DFT results

## gas-phase dissociative electron attachment e⁻ + Ni(dmap)2 → Ni(dmap)⁻ + dmap, dmap: 1-dimethylamino-2-propoxo
PBE0-D3(BJ)//ωB97X-D3(BJ) results
remark: not checked against measurements; the double hybrid and the other functionals disagree; a ground state's spin is unsure
thermochemical threshold energy at 0 K: 3.86 eV

## gas-phase dissociative electron attachment e⁻ + HfMe3 → HfMe2⁻ + CH3
ωB97M-V//ωB97X-D3(BJ) results
remark: not checked against measurements
thermochemical threshold energy at 0 K: 2.74 eV

## ion-pair production in the gas phase (e + HfF(OH)$_3$ → HfF(OH)$_2$⁺ + OH⁻ + e)
B2GP-PLYP-D3(BJ)//ωB97X-D3(BJ) results
remark: not checked against measurements
thermochemical threshold energy at 0 K: 10.89 eV

## the gas-phase dissociative ionization e⁻ + VS → V + S⁺ + 2 e⁻
B2GP-PLYP-D3(BJ)//ωB97X-D3(BJ) results
remark: not checked against measurements; a ground state's spin is unsure
thermochemical threshold energy at 0 K: 14.39 eV

## gas-phase dissociative electron attachment e⁻ + MoCl(NCMe) → Mo(NCMe) + Cl⁻, NCMe: acetonitrile
CCSD(T)//ωB97X-D3(BJ) results
remark: not checked against measurements; a ground state's spin is unsure
thermochemical threshold energy at 0 K: 1.01 eV

## gas-phase dissociative ionization e⁻ + Ru(dmae)2 → Ru(dmae) + dmae⁺ (rearranged) + 2 e⁻, dmae: 2-dimethylaminoethoxo
B2GP-PLYP-D3(BJ)//ωB97X-D3(BJ) results
remark: not checked against measurements; a ground state's spin is unsure; spin-contaminated
thermochemical threshold energy at 0 K: 10.10 eV

## the gas-phase dissociative electron attachment e⁻ + SiH2(py) → SiH(py) + H⁻, py: pyridine
B2GP-PLYP-D3(BJ)//ωB97X-D3(BJ) results
remark: not checked against measurements
thermochemical threshold energy at 0 K: 2.57 eV

## the gas-phase dissociative electron attachment e⁻ + WCp(CO)2 → WCp(CO)⁻ + CO
B2GP-PLYP-D3(BJ)//ωB97X-D3(BJ) results
remark: not checked against measurements; a ground state's spin is unsure
thermochemical threshold energy at 0 K: 1.28 eV